TASK gives the (11-20) face of trigonal CsTlTe (P3m1) (12.4-Å-thick slab) an electron affinity of 1.24 eV.

r2SCAN predicts that the (010) face of monoclinic SrTaF<sub>7</sub> (P2<sub>1</sub>/m) (7.2-Å-thick slab) has an electron affinity of 3.33 eV.